Formula & Functional & Remark & log10(k_des/s⁻¹) at 200 °C & log10(k_des/s⁻¹) at 300 °C & log10(k_des/s⁻¹) at 400 °C \\
\hline
MoI3/Mo(110) & detailed balance with unit sticking on r²SCAN+rVV10//rev-vdW-DF2 & the same calculation in rev-vdW-DF2 missed its lab check on binding energies; a bond is so stretched that an adsorbate may be little more than its pieces; some starts fell apart, so it may be short-lived & -58.1 & -44.8 & -35.4 \\